Simulation summary

When F at the (114)[1-10] Σ9 STGB of bcc Mo (interstitial impurity, 2.37 impurity atoms per nm²) is calculated with LAK + Landauer transport (remark: the same calculation in r2SCAN missed its lab check on pure metals' clean boundaries), the excess specific resistance relative to the clean boundary is 0.115 fΩ m², the specific resistance is 1.07 fΩ m², the mean reflection coefficient for electrons is 55.9 % and the G/A (Landauer) is 0.5221 ×10¹⁵ S/m².
We ran r2SCAN + Landauer transport on the nitrogen-containing Σ = 3 (112)[1-10] symmetrical tilt boundary in face-centred cubic Cu (interstitial impurity, 3.19 impurity atoms per nm²) (remark: this method missed its lab check on pure metals' clean boundaries; may not be converged) and found that its excess specific resistance relative to the clean boundary is 0.518 fΩ m², its specific resistance is 0.623 fΩ m², its mean reflection coefficient for electrons is 41.3 % and its G/A (Landauer) is 0.6622 ×10¹⁵ S/m².